DFT results

| Formula | System | Theory | Remark | Common logarithm of the rate coefficient in s⁻¹ for crossing the barrier from the adsorbed state at 25 °C | Common logarithm of the rate coefficient in s⁻¹ for crossing the barrier from the adsorbed state at 250 °C |
|---|---|---|---|---|---|
| a-SiO2 (1.4 free OH nm⁻²) | etch step (*O)2SiF2 + HF(g) → (*O)SiF3 + *OH (HF breaking the Si-O back bond, with a neighbouring group of the surface as the proton's relay; once the site has reacted with 1 HF), at the silicon atom that originally has 1.58 and 1.58 Å Si-F bonds and 1.59 and 1.60 Å Si-O bonds, losing the 1.60 Å bond, 1.45 nm² per cell | transition-state theory on rev-vdW-DF2//r2SCAN+rVV10 | r2SCAN+rVV10 missed its lab check on barriers; in some methods the barrier is that of a needless saddle; one patch of a glass that a learned potential made; one site of one small amorphous model; other bonds change too; the surface is metastable, as it has a lower form | -7.9 | 1.0 |